Simulation summary

## near-interface V_Si in a SiO2/Si0.75Ge0.25(001) stack (Si0.75Ge0.25 strained to Si), 8.9 angstroms inside the Si0.75Ge0.25 from interface 2, at a site with 1 Ge and 3 Si bonds
r2SCAN results
remark: one site in one model; one charge is only metastable; not converged with the cell's size; the same calculation in HSE06 missed its lab check
transition level above valence band of Si0.75Ge0.25 (+2/+1): -0.47 eV
transition level above valence band of Si0.75Ge0.25 (+1/0): -0.14 eV

## Si vacancy near the interface of HfO2/SiO2 on Si0.75Ge0.25(001) strained to Si, 7.3 Å into the Si0.75Ge0.25 from interface 1, the upper (001) face of Si0.75Ge0.25 against SiO2, at a site bonded to 2 Ge + 2 Si
TASK results
remark: one site in one model; a metastable level in HSE06; not converged with the cell's size; the same calculation in HSE06 missed its lab check
transition level above valence band of Si0.75Ge0.25 (0/-1): 0.31 eV
transition level above valence band of Si0.75Ge0.25 (-1/-2): 0.72 eV